Simulation summary

When a neutral Li interstitial in LaOH (F-43m) (24-atom cell) is calculated with DFT (PBEsol) (remark: doubtful), the total magnetization of the cell is 1 μB.
We ran r²SCAN+rVV10 on Pd substituting for In in InNbO4 (P2/c) (1 in 4) and found that its total magnetization of the cell is 1 μB and its largest local spin magnetic moment μ$_{spin}$ is 0.604 μB.
We ran DFT (PBEsol) on Te substituting for Ta in Ta2VO6 (P42/mnm) (1 in 8) (remark: not the ground state) and found that its total magnetization of the cell is 11 μB and its largest local spin magnetic moment μ$_{spin}$ is 1.881 μB.
When a neutral Li interstitial defect (Li$_{i}$) in TeSO$_4$ (Cc) (24-atom simulation cell) is calculated with r²SCAN+rVV10, the total magnetization of the cell is 1 μB.
When a neutral Ce monovacancy (V$_{Ce}$) in Ba$_2$CePtO$_6$ (Fm-3m) (40-atom simulation cell) is calculated with DFT (PBEsol) (remark: doubtful: the moment doesn't fit the electron count, so bands are partly filled on this k-mesh), the total magnetization of the cell is 3.349 μB and the largest local spin magnetic moment μ$_{spin}$ is 0.303 μB.
When F substituting for O (3-fold site) in Rb2H2SeO2Cl4 (Cmc21) (1 in 8) is calculated with r²SCAN+D3(BJ)-ATM, the total magnetization of the cell is 1 μB and the largest local spin magnetic moment μ$_{spin}$ is 0.446 μB.
We ran rev-vdW-DF2 on a substitutional Ga impurity at the Si site (Ga$_{Si}$) (site 3 of 4) in SiO$_2$ (P2$_1$/c) (1 in every 16 substituted) and found that its total magnetization of the cell is 1 μB and its largest local spin magnetic moment μ$_{spin}$ is 0.305 μB.
We ran mBJ on a substitutional N impurity at the S site (N$_{S}$) in Li$_4$SSe (P4/mmm) (1 in every 4 substituted) and found that its total magnetization of the cell is 1 μB and its largest local spin magnetic moment μ$_{spin}$ is 0.541 μB.
We ran hybrid DFT (HSE06) on a neutral Cs monovacancy (V$_{Cs}$) in Cs$_2$NaCrF$_6$ (Fm-3m) (40-atom simulation cell) and found that its total magnetization of the cell is 11 μB and its largest local spin magnetic moment μ$_{spin}$ is 2.402 μB.
We ran hybrid DFT (HSE06) on a neutral As vacancy (next to 3 Sc and 3 Y) in Y5Sc3As8 (R-3m) (32-atom cell) (remark: doubtful) and found that its total magnetization of the cell is 0.000 μB and its largest local spin magnetic moment μ$_{spin}$ is 0.000 μB.
When a neutral Np monovacancy (V$_{Np}$) in NpOS (P4/nmm) (24-atom simulation cell) is calculated with DFT (PBEsol), the total magnetization of the cell is 17 μB and the largest local spin magnetic moment μ$_{spin}$ is 2.296 μB.
When Br substituting for S in Ba4SSe3 (Pmmm) (1 in 4) is calculated with DFT (r2SCAN) (remark: doubtful), the total magnetization of the cell is 0.000 μB and the largest local spin magnetic moment μ$_{spin}$ is 0.000 μB.
When a substitutional Na impurity at the Sn site (Na$_{Sn}$) in stannite-type Cu$_2$ZnSnSe$_4$ (1 in every 4 substituted) is calculated with DFT (PBEsol) (remark: doubtful), the total magnetization of the cell is 0.329 μB and the largest local spin magnetic moment μ$_{spin}$ is 0.017 μB.
We ran DFT (r2SCAN) on a substitutional Sb impurity at the Ge site (Sb$_{Ge}$) (4-fold site) in MgGe$_2$O$_5$ (C2/c) (1 in every 8 substituted) and found that its total magnetization of the cell is 1 μB and its largest local spin magnetic moment μ$_{spin}$ is 0.196 μB.
When neutral interstitial F (F$_{i}$) in InMnGaF$_6$ (P312) (27-atom simulation cell) is calculated with OFR2, the total magnetization of the cell is 14 μB and the largest local spin magnetic moment μ$_{spin}$ is 4.381 μB.
When a substitutional Sn impurity at the Ni site (Sn$_{Ni}$) in Ni$_2$GeO$_4$ (Fd-3m) (doped with 25% tin) is calculated with DFT (PBEsol) (remark: doubtful: the moment doesn't fit the electron count, so bands are partly filled on this k-mesh), the total magnetization of the cell is 4.461 μB and the largest local spin magnetic moment μ$_{spin}$ is 1.325 μB.
When a substitutional vanadium impurity at the Ga site in corundum-type Ga$_2$O$_3$ (1 in every 16 substituted) is calculated with EV93, the total magnetization of the cell is 1.999 μB and the largest local spin magnetic moment μ$_{spin}$ is 1.844 μB.
We ran r²SCAN+D3(BJ)-ATM on O substituting for N (next to 1 Al and 3 Ga) in Ga3AlN4 (Pmm2) (1 in 16) (remark: doubtful) and found that its total magnetization of the cell is 0.312 μB and its largest local spin magnetic moment μ$_{spin}$ is 0.015 μB.
When a substitutional Nb impurity at the Cd site (Nb$_{Cd}$) in cinnabar CdTe (P3$_1$21) (1 in every 12 substituted) is calculated with WC (remark: doubtful: the moment doesn't fit the electron count, so bands are partly filled on this k-mesh), the total magnetization of the cell is 1.556 μB and the largest local spin magnetic moment μ$_{spin}$ is 1.391 μB.
When a neutral Se monovacancy (V$_{Se}$) (site 1 of 2) in Sr$_5$SSe$_4$ (I4/mmm) (30-atom simulation cell) is calculated with r²SCAN+rVV10, the total magnetization of the cell is 0.000 μB and the largest local spin magnetic moment μ$_{spin}$ is 0.000 μB.
We ran DFT (PBEsol) on a neutral Na vacancy in FrNaH2 (P4/nmm) (32-atom cell) (remark: doubtful: the moment doesn't fit the electron count, so bands are partly filled on this k-mesh) and found that its total magnetization of the cell is 0.617 μB and its largest local spin magnetic moment μ$_{spin}$ is 0.052 μB.
When a substitutional Zn impurity at the In site (Zn$_{In}$) (site 6 of 7) in In$_7$P$_5$Sb$_2$ (Cm) (1 in every 21 substituted) is calculated with DFT (PBEsol) (remark: doubtful), the total magnetization of the cell is 0.210 μB and the largest local spin magnetic moment μ$_{spin}$ is 0.027 μB.
When a substitutional In impurity at the Sn site (In$_{Sn}$) in TlHSnF$_6$ (P1) (1 in every 4 substituted) is calculated with WC, the total magnetization of the cell is 1 μB and the largest local spin magnetic moment μ$_{spin}$ is 0.464 μB.
When In substituting for Cd in Cs3CdCl5 (I4/mcm) (1 in 4) is calculated with DFT (PBEsol), the total magnetization of the cell is 1 μB and the largest local spin magnetic moment μ$_{spin}$ is 0.279 μB.
When a substitutional Rh impurity at the Sn site (Rh$_{Sn}$) in ilmenite CdSnO$_3$ (R-3) (1 in every 8 substituted) is calculated with RS-DDH, the total magnetization of the cell is 1 μB.
We ran DFT (PBEsol) on Cr substituting for Cu in chalcostibite CuSbS2 (Pnma) (1 in 8) (remark: doubtful: the moment doesn't fit the electron count, so bands are partly filled on this k-mesh) and found that its total magnetization of the cell is 4.778 μB and its largest local spin magnetic moment μ$_{spin}$ is 3.311 μB.
When a substitutional Fe impurity at the Ga site (Fe$_{Ga}$) (site 1 of 2) in InGa$_2$AlAs$_4$ (Pmm2) (1 in every 8 substituted) is calculated with DFT-LDA (remark: doubtful: the moment doesn't fit the electron count, so bands are partly filled on this k-mesh), the total magnetization of the cell is 4.159 μB and the largest local spin magnetic moment μ$_{spin}$ is 2.962 μB.
When a neutral In monovacancy (V$_{In}$) (site 3 of 3) in In$_3$GaAl$_4$As$_8$ (Cm) (32-atom simulation cell) is calculated with DFT (PBEsol) (remark: doubtful), the total magnetization of the cell is 0.078 μB and the largest local spin magnetic moment μ$_{spin}$ is 0.015 μB.
We ran DFT-LDA on a neutral As monovacancy (V$_{As}$) (site 2 of 3) in GaAl$_5$As$_3$Sb$_3$ (Pm) (24-atom simulation cell) (remark: doubtful: the moment doesn't fit the electron count, so bands are partly filled on this k-mesh) and found that its total magnetization of the cell is 0.650 μB and its largest local spin magnetic moment μ$_{spin}$ is 0.182 μB.
When Cs substituting for Rb in Rb2CoS2 (Ibam) (1 in 12) is calculated with DFT (r2SCAN) (remark: not the ground state), the total magnetization of the cell is 18 μB and the largest local spin magnetic moment μ$_{spin}$ is 2.436 μB.
When a neutral Pb monovacancy (V$_{Pb}$) (site 1 of 3) in Pb$_4$SSe$_3$ (Pmm2) (32-atom simulation cell) is calculated with r²SCAN+rVV10 (remark: doubtful), the total magnetization of the cell is 0.035 μB.
When a substitutional Te impurity at the I site (Te$_{I}$) in ICl (Cmcm) (1 in every 16 substituted) is calculated with DFT-LDA, the total magnetization of the cell is 0.999 μB and the largest local spin magnetic moment μ$_{spin}$ is 0.411 μB.